First-principles data

Within r²SCAN + Landauer transport, the Ta impurity in the coherent twin boundary (Σ3 [1-10](111) symmetric tilt) of FCC Ir (replacing Ir, 5.21 solute atoms per nm²) (remark: this method missed its lab check on pure metals' clean boundaries; may not be converged) is found to have a specific resistance added to the clean boundary's of 0.305 fΩ m², a specific resistance of 0.403 fΩ m², a mean electron reflection probability of 43.3 % and a Landauer conductance per area of 1.075 ×10¹⁵ S/m².

the Mn-on-Ni substitutional defect at a CsCl-type NiAl Σ5 (210)[001] symmetric tilt CSL boundary (areal solute density 5.45 atoms/nm²) was studied in PBEsol + Landauer transport (remark: the same calculation in r2SCAN missed its lab check on pure metals' clean boundaries; the solute changed the boundary's structure; what a magnetic solute adds depends strongly on the functional; may not be converged), where its specific resistance added to the clean boundary's equals 0.091 fΩ m², its specific resistance equals 0.874 fΩ m², its mean electron reflection probability equals 47.2 % and its Landauer conductance per area equals 0.5400 ×10¹⁵ S/m².